compound  symmetry  case  functional  remark  result
MnTi2V2  I4/mmm  -  optPBE-vdW  -  DOS near EF (about ±0.2 eV) 1.188 states/eV per atom
La2Y3  R-3m  (0001) facet, thickness t = 14.5 Å  BEEF-vdW  -  DOS near EF (about ±0.2 eV) 2.068 states/eV per atom
C2HfN3Ti4  I4mm  (110) facet, thickness t = 8.6 Å  GGA-PBEsol  -  DOS near EF (about ±0.2 eV) 0.312 states/eV per atom
IrTe5  C2/m  (010) facet, thickness t = 10.2 Å  r2SCAN+SOC  -  DOS near EF (about ±0.2 eV) 0.510 states/eV per atom
AlCo2Zr2  Immm  (100) facet, thickness t = 4.0 Å  HSE  doubtful  DOS near EF (about ±0.2 eV) 0.411 states/eV per atom
AgCo2Ni  P4mm  (110) facet, thickness t = 3.7 Å  GGA-PBEsol  -  DOS near EF (about ±0.2 eV) 1.165 states/eV per atom; degree of spin polarisation around EF -67.33 %; largest single-site spin moment (m_max) 1.831 Bohr magnetons
CNNb2  Cmc2_1  (110) facet, thickness t = 8.2 Å  DFT-LDA  -  DOS near EF (about ±0.2 eV) 0.618 states/eV per atom
AuSb2S2  P21/m  sheet, 2 layers  r2SCAN+rVV10  doubtful: the k-mesh, or the interpolation on it, may be too coarse  DOS near EF (about ±0.2 eV) 0.199 states/eV per atom
Cu2HfIn  Fm-3m  (110) facet, thickness t = 8.9 Å  HSE  -  DOS near EF (about ±0.2 eV) 0.321 states/eV per atom
BGaMn  Cmmm  (110) facet, thickness t = 11.1 Å  GGA-PBEsol  -  DOS near EF (about ±0.2 eV) 0.375 states/eV per atom; degree of spin polarisation around EF 21.14 %; largest single-site spin moment (m_max) 2.311 Bohr magnetons
Al5CoIr4  P4/mmm  -  PBEsol+SOC  -  DOS near EF (about ±0.2 eV) 0.240 states/eV per atom; largest single-site spin moment (m_max) 0.174 Bohr magnetons; maximum absolute site-resolved orbital moment m_orb 0.009 Bohr magnetons
SrAu2AgGe  -  (010) film, about 9 Å thick ({100} on the underlying tetragonal axes)  SOGGA  -  DOS near EF (about ±0.2 eV) 0.432 states/eV per atom
SbSc5Se5  -  (100) slab, ≈12-Å-thick layer with the outermost Sc substituted by In, indices in the ordered crystal's lattice basis  GGA-PBEsol  -  DOS near EF (about ±0.2 eV) 0.192 states/eV per atom
IrPZr  Pnma  (100) facet, thickness t = 9.7 Å  GAM  -  DOS near EF (about ±0.2 eV) 0.456 states/eV per atom
Nb2Rh3Zn  P4/mmm  -  GGA-PBEsol  -  DOS near EF (about ±0.2 eV) 0.789 states/eV per atom; Hill-averaged shear modulus GH 81.82 GPa; polycrystalline Young's modulus (Hill) 218.9 GPa; C11 323.0 GPa; C12 155.4 GPa; C13 189.6 GPa
PScSeZr  R3m  (11-20) facet, thickness t = 5.5 Å  v2-sregTM  -  DOS near EF (about ±0.2 eV) 0.580 states/eV per atom